We ran HSE06 + spin-orbit coupling on holes in Na2ZnSi2O6 (Fdd2) (remark: The holes are so heavy that they may hop rather than move in bands, which the calculation assumes) and found that its Seebeck coefficient at 600 K (doping 1e+18 per cm³) is 870 μV/K, its Seebeck coefficient at 600 K (doping 1e+19 per cm³) is 672 μV/K, its Seebeck coefficient at 600 K (doping 1e+20 per cm³) is 474 μV/K and its Seebeck coefficient at 600 K (doping 1e+21 per cm³) is 275 μV/K. When holes in MgHg4S5 (I-4m2) is calculated with r2SCAN + spin-orbit coupling (remark: The undoped crystal's own electrons and holes change the coefficient by 10 μV/K or more up to 10¹⁹ per cm³ at 600 K and up to 10¹⁹ at 900 K, and the second set's often at heavier doping and lower temperature too. Those values, of which some even have their sign reversed, hang on the gap, and on giving electrons and holes the same relaxation time. r2SCAN usually makes a gap too narrow. HSE06 gives these bands a gap of 0.94 eV), the Seebeck coefficient at 600 K (doping 1e+18 per cm³) is -27 μV/K, the Seebeck coefficient at 600 K (doping 1e+19 per cm³) is 423 μV/K, the Seebeck coefficient at 600 K (doping 1e+20 per cm³) is 256 μV/K and the Seebeck coefficient at 600 K (doping 1e+21 per cm³) is 98 μV/K. When electrons in PtSiS (Pca21) is calculated with r2SCAN + spin-orbit coupling, the Seebeck coefficient at 600 K (doping 1e+18 per cm³) is -542 μV/K, the Seebeck coefficient at 600 K (doping 1e+19 per cm³) is -348 μV/K, the Seebeck coefficient at 600 K (doping 1e+20 per cm³) is -174 μV/K and the Seebeck coefficient at 600 K (doping 1e+21 per cm³) is -70 μV/K. When electrons in C14H26N2O12Zn (P-1) is calculated with HSE06 + spin-orbit coupling (remark: The electrons are so heavy that they may hop rather than move in bands, which the calculation assumes), the Seebeck coefficient at 600 K (doping 1e+18 per cm³) is -729 μV/K, the Seebeck coefficient at 600 K (doping 1e+19 per cm³) is -530 μV/K, the Seebeck coefficient at 600 K (doping 1e+20 per cm³) is -330 μV/K and the Seebeck coefficient at 600 K (doping 1e+21 per cm³) is -116 μV/K. When electrons in TiP2S6 (Fdd2) is calculated with HSE06 + spin-orbit coupling, the Seebeck coefficient at 600 K (doping 1e+18 per cm³) is -753 μV/K, the Seebeck coefficient at 600 K (doping 1e+19 per cm³) is -555 μV/K, the Seebeck coefficient at 600 K (doping 1e+20 per cm³) is -356 μV/K and the Seebeck coefficient at 600 K (doping 1e+21 per cm³) is -158 μV/K. When electron transport in K2UGeO6 (P42/m) is calculated with r2SCAN + spin-orbit coupling (remark: The electrons are so heavy that they may hop rather than move in bands, which the calculation assumes), the Seebeck coefficient at 600 K (doping 1e+18 per cm³) is -808 μV/K, the Seebeck coefficient at 600 K (doping 1e+19 per cm³) is -610 μV/K, the Seebeck coefficient at 600 K (doping 1e+20 per cm³) is -411 μV/K and the Seebeck coefficient at 600 K (doping 1e+21 per cm³) is -207 μV/K. We ran r2SCAN + spin-orbit coupling on electron transport in Na2Sb2(C2O4)F6 (C2/c) (remark: The electrons are so heavy that they may hop rather than move in bands, which the calculation assumes) and found that its Seebeck coefficient at 600 K (doping 1e+18 per cm³) is -748 μV/K, its Seebeck coefficient at 600 K (doping 1e+19 per cm³) is -549 μV/K, its Seebeck coefficient at 600 K (doping 1e+20 per cm³) is -351 μV/K and its Seebeck coefficient at 600 K (doping 1e+21 per cm³) is -150 μV/K. When electron transport in potassium barium orthophosphate (Pnma) is calculated with HSE06 + spin-orbit coupling, the Seebeck coefficient at 600 K (doping 1e+18 per cm³) is -488 μV/K, the Seebeck coefficient at 600 K (doping 1e+19 per cm³) is -293 μV/K and the Seebeck coefficient at 600 K (doping 1e+20 per cm³) is -120 μV/K.